Computed values

crystal & space group & system & functional & E$_{rel}$ (reference: R3m ordering, 43% unlike pairs) [meV/atom] \\
\hline
Hg$_{3}$Zn$_{4}$Te$_{7}$ & R3m & R3m order with 14% unlike pairs & r²SCAN & 0.236 \\